We ran r2SCAN+rVV10 on a shorted capacitor of polar (Pca21) Hf0.5Zr0.5O2 (001) between Hf-ended HfN(111) electrodes (8 cation planes thick, ordered alloy, rock-salt HfN strained to fit the film, abrupt single-domain model, polarization counted from cubic fluorite, at the interface that the polarization points toward) (remark: not checked against measurements; the electrode is strained by up to 5.3%; the film became distorted at an interface; the film reconstructed here) and found that its number of contacts from film O to electrode Hf, normalized by interface area is 22.7 per nm², its d_min(O_film–Hf_electrode) is 2.17 Å, its average O(film)–Hf(electrode) contact distance is 2.26 Å, its number of film–electrode Hf–Hf contacts per unit area is 12.6 per nm², its min. Hf–Hf contact length, film to electrode is 3.02 Å and its mean interatomic distance for film–electrode Hf···Hf contacts is 3.35 Å.